Simulation summary

compound	symmetry	system	method	remark	A_iso(²⁹Si) [MHz]	axial spin-dipolar term b of the ²⁹Si A-tensor (A∥ = a_iso + 2b) [MHz]
diamond cubic Si	Fd-3m	Pt on Si's site next to interstitial O, charge +1, spin 1/2, about Cs symmetry, nucleus: Si with 4 Si at 2.35 to 2.36 Å, 5.84 Å from the atom with the most spin, mean of 2 alike	DD-PBE0 on HSE06 geometries	probably depends on the cell's size; the isotropic part lacks core polarization	-7.94	-3.10